Calculated properties

crystal  space group  system  method  remark  result
Li3PS4  Pmn21  holes  HSE06 + SOC  -  thermoelectric power (TEP) at 900 K with doping of 1e+18 per cubic centimetre 791 μV/K; thermoelectric power (TEP) at 900 K with doping of 1e+19 per cubic centimetre 592 μV/K; thermoelectric power (TEP) at 900 K with doping of 1e+20 per cubic centimetre 396 μV/K; thermoelectric power (TEP) at 900 K with doping of 1e+21 per cubic centimetre 209 μV/K
Cd5B3O9F  Cm  holes  r2SCAN + SOC  The holes are so heavy that they may hop rather than move in bands, which the calculation assumes  thermoelectric power (TEP) at 900 K with doping of 1e+18 per cubic centimetre 857 μV/K; thermoelectric power (TEP) at 900 K with doping of 1e+19 per cubic centimetre 659 μV/K; thermoelectric power (TEP) at 900 K with doping of 1e+20 per cubic centimetre 460 μV/K; thermoelectric power (TEP) at 900 K with doping of 1e+21 per cubic centimetre 262 μV/K
MoCu2Se4  I-42m  negative charge carriers (e⁻)  HSE06 + SOC  -  thermoelectric power (TEP) at 900 K with doping of 1e+18 per cubic centimetre -782 μV/K; thermoelectric power (TEP) at 900 K with doping of 1e+19 per cubic centimetre -587 μV/K; thermoelectric power (TEP) at 900 K with doping of 1e+20 per cubic centimetre -390 μV/K; thermoelectric power (TEP) at 900 K with doping of 1e+21 per cubic centimetre -201 μV/K
NaAuI4O12  P1  negative charge carriers (e⁻)  r2SCAN + SOC  -  thermoelectric power (TEP) at 900 K with doping of 1e+18 per cubic centimetre -763 μV/K; thermoelectric power (TEP) at 900 K with doping of 1e+19 per cubic centimetre -565 μV/K; thermoelectric power (TEP) at 900 K with doping of 1e+20 per cubic centimetre -366 μV/K; thermoelectric power (TEP) at 900 K with doping of 1e+21 per cubic centimetre -157 μV/K
Sr4N2S  Cmcm  negative charge carriers (e⁻)  HSE06 + SOC  -  thermoelectric power (TEP) at 900 K with doping of 1e+18 per cubic centimetre -494 μV/K; thermoelectric power (TEP) at 900 K with doping of 1e+19 per cubic centimetre -300 μV/K; thermoelectric power (TEP) at 900 K with doping of 1e+20 per cubic centimetre -130 μV/K
Ca3(BH4)3(BO3)  Cmc21  electrons  r2SCAN + SOC  -  thermoelectric power (TEP) at 900 K with doping of 1e+18 per cubic centimetre -638 μV/K; thermoelectric power (TEP) at 900 K with doping of 1e+19 per cubic centimetre -440 μV/K; thermoelectric power (TEP) at 900 K with doping of 1e+20 per cubic centimetre -248 μV/K; thermoelectric power (TEP) at 900 K with doping of 1e+21 per cubic centimetre -89 μV/K
CaC6  R-3m  holes  r2SCAN + SOC  The undoped crystal's own electrons and holes change the coefficient by 10 μV/K or more up to 10²¹ per cm³ at 300 K, up to 10²¹ at 600 K and up to 10²¹ at 900 K, and the second set's often at heavier doping and lower temperature too. Those values, of which some even have their sign reversed, hang on the overlap, and on giving electrons and holes the same relaxation time. r2SCAN can close a real gap. HSE06 gives these bands no gap  thermoelectric power (TEP) at 900 K with doping of 1e+18 per cubic centimetre -5 μV/K; thermoelectric power (TEP) at 900 K with doping of 1e+19 per cubic centimetre -5 μV/K; thermoelectric power (TEP) at 900 K with doping of 1e+20 per cubic centimetre -5 μV/K; thermoelectric power (TEP) at 900 K with doping of 1e+21 per cubic centimetre -5 μV/K
BaAl2Te4  P4/nbm  electrons  HSE06 + SOC  -  thermoelectric power (TEP) at 900 K with doping of 1e+18 per cubic centimetre -509 μV/K; thermoelectric power (TEP) at 900 K with doping of 1e+19 per cubic centimetre -315 μV/K; thermoelectric power (TEP) at 900 K with doping of 1e+20 per cubic centimetre -151 μV/K